With r²SCAN, we obtain for Y₇Ir₂Te₂ in Imm2, #44 a bare Drude plasma energy of 1.37 eV, a smallest eigenvalue of the unscreened plasma frequency tensor of 0.79 eV, an energy of the lowest plasmon mode of 14.36 eV, a solar absorptance at zero transmittance of 52 %, a visible light transmission (VLT) through a 10 nm film of 42 % and a hyperbolic window width of 0.00 eV.
Calculations on Ca₂PdZn₆ in P3̄m1, #164 with r²SCAN yield a bare Drude plasma energy of 5.07 eV, a smallest eigenvalue of the unscreened plasma frequency tensor of 4.66 eV, an energy of the lowest plasmon mode of 11.56 eV, a −ε′/ε″ (633 nm) of 1.3, a solar absorptance at zero transmittance of 24 % and a visible light transmission (VLT) through a 10 nm film of 27 %.
Calculations on Ca₂Mg₃Cu₄ in C2/m, #12 with r²SCAN yield a bare Drude plasma energy of 5.11 eV, a smallest eigenvalue of the unscreened plasma frequency tensor of 4.35 eV, an energy of the lowest plasmon mode of 10.73 eV, a −ε′/ε″ (633 nm) of 1.6, a solar absorptance at zero transmittance of 24 % and a visible light transmission (VLT) through a 10 nm film of 39 %.
With r²SCAN, we obtain for Ag4In5 in C2/m a bare Drude plasma energy of 6.57 eV, a smallest eigenvalue of the unscreened plasma frequency tensor of 5.93 eV, an energy of the lowest plasmon mode of 10.31 eV, a −ε′/ε″ (633 nm) of 1.2, a solar absorptance at zero transmittance of 18 % and a visible light transmission (VLT) through a 10 nm film of 17 %.
With r²SCAN, we obtain for BaAgZnGa₂ in I4̄m2, #119 a bare Drude plasma energy of 4.79 eV, a smallest eigenvalue of the unscreened plasma frequency tensor of 4.51 eV, an energy of the lowest plasmon mode of 11.18 eV, a −ε′/ε″ (633 nm) of 0.16, a solar absorptance at zero transmittance of 38 % and a visible light transmission (VLT) through a 10 nm film of 25 %.
With r²SCAN, we obtain for TiFeCo₂Ir₂Al₂ in P4̄m2, #115 a bare Drude plasma energy of 3.16 eV, a smallest eigenvalue of the unscreened plasma frequency tensor of 2.02 eV, an energy of the lowest plasmon mode of 19.44 eV, a solar absorptance at zero transmittance of 49 %, a visible light transmission (VLT) through a 10 nm film of 14 % and a hyperbolic window width of 0.00 eV.
Calculations on Ca2Al5 in C2/m with r²SCAN yield a bare Drude plasma energy of 4.39 eV, a smallest eigenvalue of the unscreened plasma frequency tensor of 3.40 eV, an energy of the lowest plasmon mode of 13.02 eV, a −ε′/ε″ (633 nm) of 0.10, a solar absorptance at zero transmittance of 37 % and a visible light transmission (VLT) through a 10 nm film of 16 %.
Calculations on Pd5AgAs in P4/mmm with r²SCAN yield a bare Drude plasma energy of 3.64 eV, a smallest eigenvalue of the unscreened plasma frequency tensor of 3.58 eV, a −ε′/ε″ (633 nm) of 0.12, a solar absorptance at zero transmittance of 38 %, a visible light transmission (VLT) through a 10 nm film of 25 % and a hyperbolic window width of 0.00 eV.
With r²SCAN, we obtain for PrAlSi₂ in P3̄m1, #164 a bare Drude plasma energy of 3.83 eV, a smallest eigenvalue of the unscreened plasma frequency tensor of 1.87 eV, an energy of the lowest plasmon mode of 14.92 eV, a solar absorptance at zero transmittance of 46 %, a visible light transmission (VLT) through a 10 nm film of 23 % and a hyperbolic window width of 0.46 eV.
With r²SCAN+rVV10, we obtain for Sr₂Pd₄AuBi₃ in P4̄m2, #115 a bare Drude plasma energy of 4.17 eV, a smallest eigenvalue of the unscreened plasma frequency tensor of 2.83 eV, an energy of the lowest plasmon mode of 10.89 eV, a −ε′/ε″ (633 nm) of 0.25, a solar absorptance at zero transmittance of 43 % and a visible light transmission (VLT) through a 10 nm film of 39 %.
Calculations on YPtAl3 in Pnma with r²SCAN yield a bare Drude plasma energy of 3.55 eV, a smallest eigenvalue of the unscreened plasma frequency tensor of 2.43 eV, an energy of the lowest plasmon mode of 15.69 eV, a solar absorptance at zero transmittance of 45 %, a visible light transmission (VLT) through a 10 nm film of 27 % and a hyperbolic window width of 0.00 eV.
With r²SCAN+rVV10, we obtain for TiNbSe₄ in P2/m, #10 a bare Drude plasma energy of 3.36 eV, a smallest eigenvalue of the unscreened plasma frequency tensor of 1.21 eV, an energy of the lowest plasmon mode of 20.26 eV, a solar absorptance at zero transmittance of 58 %, a visible light transmission (VLT) through a 10 nm film of 59 % and a hyperbolic window width of 0.31 eV.